Task: estimate the optB88-vdW//rev-vdW-DF2 result for the reaction RhH(CO)4(g) + 9/4 O2(g) → Rh(s) + 4 CO2(g) + 1/2 H2O(g) (remark: this method missed its lab check, putting depositions too far uphill).
Answer: electronic energy of reaction -11.61 eV, thermodynamic driving force as ΔG of reaction at 200 °C, each gas at 1 bar -11.73 eV, thermodynamic driving force as ΔG of reaction at 300 °C, each gas at 1 bar -11.80 eV and thermodynamic driving force as ΔG of reaction at 400 °C, each gas at 1 bar -11.86 eV